Simulation summary

We ran r²SCAN on the (101) surface of Hf2MnIr (P4/mmm) (no spin) and found that its surface energy is 2.5 J/m².

When Co4NiPt(001) (C2) is calculated with r²SCAN, the surface energy is 1.6 J/m².

We ran r²SCAN on AgTi2O5 (Cmcm) and found that its density is 4.78 g/cm³, its energy above competing phases is 101 meV/atom and its cohesive energy is 5.74 eV/atom.

We ran r²SCAN on TaNb2N3 (P-62m) and found that its bulk modulus is 303 GPa.